compound	system	theory	remark	initial-state O 1s binding-energy shift (relative to its element's mean in the defect-free film) [eV]	initial-state O 1s binding-energy shift (relative to the same atom without the defect) [eV]
amorphous In-Ga-Zn oxide (In:Ga:Zn = 10:1:1)	O atom (bonded to 2 In, 1 Ga and 1 Zn; 2.92 Å from the defect) at an O vacancy with one H 2.7 Å away (charge -1; as H on metal; the missing O was bonded to 3 In; the metals nearest to the vacant site are Ga at 1.6 Å, In at 2.1 Å, In at 2.1 Å, In at 2.2 Å and In at 3.9 Å)	DFT-r2SCAN	not checked against measurements; a learned potential made the glass; it may ionize in a larger cell; metals trap two of the electrons, and in HSE06 such forms are almost never as stable as charge +1; without the cell's charged background, about 0.2 eV higher per unit of positive charge; with the core hole its sign may differ	-0.14	0.09
amorphous gallium zinc oxide with an atomic Ga:Zn ratio of 5:1	O atom (bonded to 3 Ga; 3.43 Å from the defect) at interstitial H (charge -1; as a hydroxyl; nearest metals Ga at 2.4 Å, Zn at 2.5 Å, Zn at 2.5 Å, Ga at 2.6 Å and Ga at 2.7 Å)	DFT-r2SCAN	not checked against measurements; a learned potential made the glass; metals trap two of the electrons; includes a lasting rearrangement of the glass; without the cell's charged background, about 0.2 eV higher per unit of positive charge; with the core hole its sign may differ	0.09	-0.42
amorphous InGaZnO4	O atom (neighbours Ga at 1.87 Å (which has 5 O), In at 1.99 Å (5 O), In at 2.17 Å (6 O); 2.56 Å from the defect) at an O vacancy (charge +2; the missing O was bonded to 2 In and 2 Ga; nearest metals In at 2.2 Å, Ga at 2.3 Å, Ga at 2.4 Å, In at 2.7 Å and Ga at 3.3 Å)	DFT-r2SCAN	not checked against measurements; a learned potential made the glass; without the cell's charged background, about 0.2 eV higher per unit of positive charge; with the core hole its sign may differ	-0.28	0.51
amorphous In-Ga-Zn oxide (In:Ga:Zn = 1:1:4)	O atom (bonded to 3 In; 3.96 Å from the defect) at interstitial H (charge -1; as H on metal; nearest metals Zn at 1.7 Å, In at 2.0 Å, Zn at 2.8 Å, In at 3.3 Å and Zn at 3.4 Å)	DFT-r2SCAN	not checked against measurements; a learned potential made the glass; usually not the lowest form at this charge; without the cell's charged background, about 0.2 eV higher per unit of positive charge; with the core hole its sign may differ	-0.51	-0.03
amorphous In-Ga-Zn oxide (In:Ga:Zn = 1:3:6)	O atom (bonded to 1 In, 1 Ga and 1 Zn; 2.88 Å from the defect) at an O vacancy (charge +2; the missing O was bonded to 1 Ga and 3 Zn; nearest metals Zn at 2.0 Å, Zn at 2.1 Å, Zn at 2.1 Å, Ga at 2.5 Å and Zn at 3.2 Å)	DFT-r2SCAN	not checked against measurements; a learned potential made the glass; without the cell's charged background, about 0.2 eV higher per unit of positive charge; with the core hole its sign may differ	-0.07	0.17
amorphous indium gallium zinc oxide with an atomic ratio of In:Ga:Zn = 3:1:1	O atom (bonded to 2 In and 1 Ga; 3.48 Å from the defect) at interstitial H (charge -1; as a hydroxyl; nearest metals Ga at 2.4 Å, Ga at 2.4 Å, In at 3.0 Å, In at 3.0 Å and Zn at 3.3 Å)	DFT-r2SCAN	not checked against measurements; a learned potential made the glass; metals trap two of the electrons, and in HSE06 such forms are almost never as stable as charge +1; includes a lasting rearrangement of the glass; without the cell's charged background, about 0.2 eV higher per unit of positive charge; with the core hole its sign may differ	0.28	0.13
amorphous In-Zn oxide (In:Zn = 1:5)	O atom (bonded to 4 Zn; 2.88 Å from the defect) at an O vacancy with one H 2.3 Å away (charge -1; as H on metal; the missing O was bonded to 1 In and 4 Zn; the metals nearest to the vacant site are Zn at 1.5 Å, Zn at 1.7 Å, Zn at 2.0 Å, Zn at 2.4 Å and In at 2.4 Å)	DFT-r2SCAN	not checked against measurements; a learned potential made the glass; it may ionize in a larger cell; metals trap two of the electrons, and in HSE06 such forms are almost never as stable as charge +1; without the cell's charged background, about 0.2 eV higher per unit of positive charge; with the core hole its sign may differ	0.16	-0.09
amorphous indium gallium oxide with an atomic In:Ga ratio of 1:1	O atom (bonded to 1 In and 3 Ga; 2.91 Å from the defect) at an O vacancy holding one H (charge -1; as H on metal; the missing O was bonded to 2 In and 2 Ga; nearest metals Ga at 2.3 Å, In at 2.3 Å, Ga at 2.5 Å, In at 2.7 Å and Ga at 2.8 Å)	DFT-r2SCAN	not checked against measurements; a learned potential made the glass; it may ionize in a larger cell; metals trap two of the electrons, and in HSE06 such forms are almost never as stable as charge +1; without the cell's charged background, about 0.2 eV higher per unit of positive charge; with the core hole its sign may differ	0.84	0.20
amorphous gallium zinc oxide with an atomic Ga:Zn ratio of 1:2	O atom (bonded to 2 Ga and 1 Zn; 2.88 Å from the defect) at an O vacancy (charge +2; the missing O was bonded to 2 Ga and 2 Zn; nearest metals Zn at 2.1 Å, Ga at 2.5 Å, Ga at 2.6 Å, Ga at 2.6 Å and Zn at 2.7 Å)	DFT-r2SCAN	not checked against measurements; a learned potential made the glass; without the cell's charged background, about 0.2 eV higher per unit of positive charge; with the core hole its sign may differ	-0.25	-0.23
amorphous indium gallium zinc oxide with an atomic ratio of In:Ga:Zn = 2:3:1	O atom (bonded to 2 Ga and 1 Zn; 3.10 Å from the defect) at an O vacancy (charge +2; the missing O was bonded to 1 In and 2 Ga; nearest metals Ga at 2.3 Å, Ga at 2.4 Å, In at 2.6 Å, Zn at 2.8 Å and Ga at 3.1 Å)	DFT-r2SCAN	not checked against measurements; a learned potential made the glass; includes a lasting rearrangement of the glass; without the cell's charged background, about 0.2 eV higher per unit of positive charge; with the core hole its sign may differ	-0.01	-0.11
amorphous indium gallium zinc oxide with an atomic ratio of In:Ga:Zn = 3:1:2	O atom (bonded to 1 In and 2 Ga; 3.63 Å from the defect) at two interstitial H from a split H2 (charge 0; as one H on metal and a hydroxyl; the metals nearest to either H are Zn at 1.6 Å, Zn at 1.9 Å, Ga at 2.3 Å, Zn at 2.5 Å and In at 2.7 Å)	DFT-r2SCAN	not checked against measurements; a learned potential made the glass; includes a lasting rearrangement of the glass; with the core hole its sign may differ	0.23	0.11
amorphous indium zinc oxide with an atomic In:Zn ratio of 1:2	O atom (bonded to 1 In and 3 Zn; 3.30 Å from the defect) at an O vacancy holding two H (charge 0; as two H on metals; the missing O was bonded to 1 In and 3 Zn; nearest metals Zn at 1.9 Å, Zn at 2.0 Å, In at 2.1 Å, Zn at 2.7 Å and Zn at 2.9 Å)	DFT-r2SCAN	not checked against measurements; a learned potential made the glass; with the core hole its sign may differ	-0.44	-0.07
amorphous gallium zinc oxide with an atomic Ga:Zn ratio of 2:1	O atom (bonded to 3 Ga; 2.98 Å from the defect) at an O vacancy (charge +2; the missing O was bonded to 3 Ga; nearest metals Ga at 2.0 Å, Ga at 2.5 Å, Ga at 3.1 Å, Ga at 3.5 Å and Ga at 3.5 Å)	DFT-r2SCAN	not checked against measurements; a learned potential made the glass; without the cell's charged background, about 0.2 eV higher per unit of positive charge; with the core hole its sign may differ	0.58	-0.11
amorphous In-Ga-Zn oxide (In:Ga:Zn = 2:1:2)	O atom (bonded to 2 In and 1 Zn; 3.41 Å from the defect) at interstitial H (charge -1; as a hydroxyl; nearest metals Zn at 2.5 Å, In at 2.8 Å, In at 3.0 Å, In at 3.1 Å and Zn at 3.2 Å)	DFT-r2SCAN	not checked against measurements; a learned potential made the glass; metals trap two of the electrons, and in HSE06 such forms are almost never as stable as charge +1; without the cell's charged background, about 0.2 eV higher per unit of positive charge; with the core hole its sign may differ	-0.17	-0.15
amorphous indium gallium zinc oxide with an atomic ratio of In:Ga:Zn = 1:4:1	O atom (neighbours Zn at 1.94 Å (which has 4 O), Zn at 1.95 Å (5 O), Ga at 1.97 Å (5 O), In at 2.50 Å (4 O); 3.4 Å from the defect) at an O vacancy holding one H (charge -1; as H on metal; the missing O was bonded to 1 In, 1 Ga and 1 Zn; nearest metals Ga at 1.5 Å, In at 1.8 Å, Zn at 2.3 Å, In at 3.4 Å and Ga at 3.6 Å)	DFT-r2SCAN	not checked against measurements; a learned potential made the glass; metals trap two of the electrons, and in HSE06 such forms are almost never as stable as charge +1; without the cell's charged background, about 0.2 eV higher per unit of positive charge; with the core hole its sign may differ	-0.43	-0.43
amorphous indium zinc oxide with an atomic In:Zn ratio of 1:1	O atom (bonded to 2 In and 2 Zn; 2.79 Å from the defect) at interstitial H (charge -1; as H on metal; nearest metals Zn at 1.7 Å, Zn at 1.7 Å, Zn at 2.1 Å, In at 3.4 Å and Zn at 3.5 Å)	DFT-r2SCAN	not checked against measurements; a learned potential made the glass; usually not the lowest form at this charge; includes a lasting rearrangement of the glass; without the cell's charged background, about 0.2 eV higher per unit of positive charge; with the core hole its sign may differ	0.38	0.07